DFT (r2SCAN) run on Y3InN2 (P6_3/mmc, hexagonal) finished: 4d orbital population per Y atom (occupied states) = 1.6, occupied Y 4d band centre relative to E_F = -2.74 eV, 5s orbital population per In atom (occupied states) = 1.2, occupied In 5s band centre relative to E_F = -4.94 eV, 5p orbital population per In atom (occupied states) = 2.2, occupied In 5p band centre relative to E_F = -1.64 eV